Calculated properties

In3 Te4 in #166, Sc replacing In (site 1 of 2), 8.33% Sc by SOGGA -> average DOS within approximately ±0.4 eV of the Fermi level 0.302 states/eV per atom
SrZn4Si3 in P4/mmm, neutral Si-on-Zn antisite, 32-atom cell by GGA-PBEsol -> average DOS within approximately ±0.4 eV of the Fermi level 0.217 states/eV per atom
Ba1 Cr1 Cu1 Te3 in #11 by HSE06 hybrid DFT -> theoretical largest gap near EF 0.382 eV, theoretical occupied-unoccupied gap 0.382 eV, maximum local spin moment 3.469 Bohr magnetons
ordered SrTe0.2Se0.8 in #139 by HSE06 hybrid DFT -> unit-cell parameter a 4.504 Å, c 31.77 Å, ρ 4.542 g/cm3, average nearest-neighbor distance ⟨dNN⟩ 3.126 Å, mean nearest-neighbour (NN) distance of tellurium for a coordination number of 6 3.224 Å
BaIn2Te4 in P4/nbm, neutral In vacancy (site 1 of 2), 28-atom cell, from the pure elements by HSE06 hybrid DFT (remark: doubtful: it includes the strain energy of another functional's geometry) -> formation enthalpy 3.26 eV
TiAl3-type Pd3In in #139, W replacing In, 1 in 8 by HSE06 hybrid DFT -> average DOS within approximately ±0.4 eV of the Fermi level 0.312 states/eV per atom
La2 P1 Pt2 Sb1 in #156, neutral P antisite on the Pt site (next to 3 Sb), 24-atom cell by GGA-PBEsol -> average DOS within approximately ±0.4 eV of the Fermi level 0.470 states/eV per atom
hexagonal La2O3 in P-3m1, Sc substituting for La, 1 in 18 by r2SCAN+rVV10 -> energy of substitution 0.36 eV